Calculated properties

formula & symmetry & system & functional & remark & result & experiment \\
\hline
TaMoS$_4$ & P$\bar{6}$m2 & neutral Ta$_{\mathrm{i}}$, 24-atom cell & r2SCAN meta-GGA & doubtful: the average over energy may be far from the value at the Fermi level itself, and can even change the other way & density of states within about 0.4 eV of the Fermi energy 0.267 states/eV per atom & - \\
monoclinic lithium carbonate & - & (001) surface, 8.7 Å film & DFT (PBEsol) & doubtful: it includes the strain energy of another functional's geometry & specific surface energy 0.32 J m⁻² & - \\
beta-quartz GeO2 & P6222 & - & r2SCAN+D3(BJ) & - & formation energy from the elements -1.72 eV per atom & GeO2 (amorphous): formation enthalpy = -539.39 kJ/mol, or -1.8635 eV/atom (298 K) \\
InSc$_2$YN$_4$ & I4/mmm & (100) surface, 9.3 Å film & PET-MAD-S 1.6 (machine-learned potential) & - & specific surface energy 1.11 J m⁻² & - \\